First-principles data

Formula	Symmetry	experiment	Method	Debye temperature ΘD from the average sound velocity [K]
Hg2Ba	Imma, no. 74	-	PBEsol	112.6
NiPtGe4	P21212	-	PBEsol	317.0
GaLi7	P-1, no. 2	-	PBEsol	358.8
InAgSe2	R-3m, no. 166	InAgSe2 (chalcopyrite, I-42d): Debye temperature = 138 K (single crystal)	LDA	233.1